Simulation summary

Within r²SCAN molecular dynamics, the recoil ejection of Ti from the surface of initially bare TiN(100) with 2.8 O_N substitutions per nm² (single MD trajectory, 8.224 eV outward normal recoil of Ti (3 Ti-N, 2 Ti-O surface bonds, depth 0.22 Å below the top atom), cell area 0.71 nm², 0 K) is found to have a force pulling the Ti atom back toward the surface at 9.3 fs of 2.13 eV/Å, a force pulling the Ti atom back toward the surface at 19.67 fs of 3.27 eV/Å, a force pulling the Ti atom back toward the surface at 29.48 fs of 3.41 eV/Å, a force pulling the Ti atom back toward the surface at 43.69 fs of 2.78 eV/Å, a force pulling the Ti atom back toward the surface at 60.44 fs of 1.39 eV/Å and a force pulling the Ti atom back toward the surface at 82.9 fs of 0.95 eV/Å.